Within r2SCAN, monoclinic IrRuY$_{4}$ (P2$_{1}$/c) is found to have an average Y Bader charge of 1.44 e, an average Ru Bader charge of -2.86 e and an average Ir Bader charge of -2.90 e.
triclinic C$_{10}$H$_{6}$N$_{2}$O$_{2}$ (P$\bar{1}$) was studied in r2SCAN+rVV10, where its average C Bader charge equals 0.41 e, its average H Bader charge equals 0.11 e, its average O Bader charge equals -1.16 e and its average N Bader charge equals -1.25 e.
monoclinic V$_{2}$KBr$_{6}$ (C2/m) was studied in r2SCAN+U+rVV10, where its average K Bader charge equals 0.86 e, its average V Bader charge equals 1.51 e and its average Br Bader charge equals -0.65 e.
Within r2SCAN, orthorhombic AgSbSiO$_{5}$ (Pnna) is found to have an average Ag Bader charge of 0.75 e, an average Sb Bader charge of 3.18 e, an average Si Bader charge of 3.32 e and an average O Bader charge of -1.45 e.
triclinic Cr$_{6}$CN (P$\bar{1}$) was studied in r2SCAN, where its average Cr Bader charge equals 0.57 e, its average C Bader charge equals -1.76 e and its average N Bader charge equals -1.68 e.
orthorhombic PbZrO$_{3}$ (PZO) (Imma) was studied in r2SCAN, where its average Pb Bader charge equals 1.39 e, its average Zr Bader charge equals 2.67 e and its average O Bader charge equals -1.35 e.
tetragonal BiRhBa$_{2}$N (P4/mmm) was studied in r2SCAN+rVV10, where its average Ba Bader charge equals 1.28 e, its average Rh Bader charge equals -0.11 e, its average Bi Bader charge equals -1.22 e and its average N Bader charge equals -1.22 e.
monoclinic SrBa$_{2}$Ge$_{12}$O$_{27}$ (C2) was studied in r2SCAN, where its average Ba Bader charge equals 1.71 e, its average Sr Bader charge equals 1.74 e, its average Ge Bader charge equals 2.51 e and its average O Bader charge equals -1.31 e.
tetragonal PtBaGeSi$_{2}$ (I4mm) was studied in r2SCAN, where its average Ba Bader charge equals 1.25 e, its average Pt Bader charge equals -1.54 e, its average Ge Bader charge equals -0.39 e and its average Si Bader charge equals 0.34 e.
Within r2SCAN+rVV10, CsNaPtP2 (Cmcm) is found to have an average Cs Bader charge of 0.72 e, an average Na Bader charge of 0.84 e, an average Pt Bader charge of -0.47 e and an average P Bader charge of -0.54 e.
Within r2SCAN, tetragonal Cr$_{2}$MoGe (P4$_{2}$/mmc) is found to have an average Mo Bader charge of 0.04 e, an average Cr Bader charge of 0.41 e and an average Ge Bader charge of -0.87 e.
Within r2SCAN, La4ScMg (P4/mmm) is found to have an average La Bader charge of 0.19 e, an average Sc Bader charge of -0.20 e and an average Mg Bader charge of -0.55 e.